rev-vdW-DF2 run on the reaction CH3OH* → CH3O* + H* on Al/Cu-terminated η2-CuAl(001) (axes b < c < a) finished: O–H distance in the transition state, breaking bond = 1.32 angstrom, absolute value of the transition-state imaginary frequency, frozen slab = 1296 cm-1, Bader charge on the adsorbate in the transition state (net) = -0.83 e, zero-point energy contribution to the forward activation barrier = -0.19 eV
rev-vdW-DF2 run on the reaction CH3CH2OH* → CH3CH2O* + H* on Ir(111) precovered with 1.9 (MeCp) per nm², 1.61 nm² cell finished: O–H distance in the transition state, breaking bond = 1.43 angstrom, absolute value of the transition-state imaginary frequency, frozen slab = 919 cm-1, Bader charge on the adsorbate in the transition state (net) = -0.25 e, zero-point energy contribution to the forward activation barrier = -0.20 eV
rev-vdW-DF2 run on dissociation of adsorbed CH3CH(CH3)OH into adsorbed CH3CH(CH3)O and H on F-precovered Ru(0001) (11.8 F atoms per nm²), supercell area of 1.02 nm² finished: O–H distance in the transition state, breaking bond = 1.55 angstrom, absolute value of the transition-state imaginary frequency, frozen slab = 1218 cm-1, Bader charge on the adsorbate in the transition state (net) = 0.01 e, zero-point energy contribution to the forward activation barrier = -0.22 eV
rev-vdW-DF2 run on bond cleavage in CH2OH* yielding HCHO* + H* on ε-TaN(10-11) terminated by N atoms finished: O–H distance in the transition state, breaking bond = 1.21 angstrom, absolute value of the transition-state imaginary frequency, frozen slab = 1279 cm-1, Bader charge on the adsorbate in the transition state (net) = -0.46 e, zero-point energy contribution to the forward activation barrier = -0.12 eV
rev-vdW-DF2 run on elementary step H2O* + O* → 2OH* on Ti5Si3(0001) with mixed Si/Ti termination (remark: the program warned about an electronic state; the barrier may be too low, as DFT didn't follow the whole path) finished: O–H distance in the transition state, breaking bond = 1.34 angstrom, r(H···O) of the newly forming bond in the transition structure = 1.13 angstrom, absolute value of the transition-state imaginary frequency, frozen slab = 608 cm-1, Bader charge on the adsorbate in the transition state (net) = -1.28 e, zero-point energy contribution to the forward activation barrier = -0.11 eV
rev-vdW-DF2 run on surface reaction CH3OH(ads) → CH3O(ads) + H(ads) on Rh(211) precovered with 1.7 ethylcyclopentadienyl groups per nm², supercell area of 1.78 nm² finished: O–H distance in the transition state, breaking bond = 1.37 angstrom, absolute value of the transition-state imaginary frequency, frozen slab = 1224 cm-1, Bader charge on the adsorbate in the transition state (net) = -0.27 e, zero-point energy contribution to the forward activation barrier = -0.22 eV
rev-vdW-DF2 run on elementary step H2O(ads) + I(ads) → HI(ads) + OH(ads) on θ-CuAl2(101) (Al/Cu termination) finished: O–H distance in the transition state, breaking bond = 1.58 angstrom, r(H···I) of the newly forming bond in the transition structure = 1.72 angstrom, absolute value of the transition-state imaginary frequency, frozen slab = 51 cm-1, Bader charge on the adsorbate in the transition state (net) = -0.83 e, zero-point energy contribution to the forward activation barrier = -0.13 eV